First-principles data

* tetragonal Ti4GaGe (space group No. 123): PBEsol resistivity times mean free path, ρλ (along c) 42.39 10⁻¹⁶ Ω m²
* hexagonal tin monoarsenide (SnAs) (space group No. 194): PBEsol resistivity times mean free path, ρλ (along c) 12.38 10⁻¹⁶ Ω m²
* Ti2Cu2InGa (space group P-6m2): r2SCAN resistivity times mean free path, ρλ (along c) 5.232 10⁻¹⁶ Ω m²
* ZrTiAg (space group P4/mmm): r2SCAN resistivity times mean free path, ρλ (along c) 16.79 10⁻¹⁶ Ω m²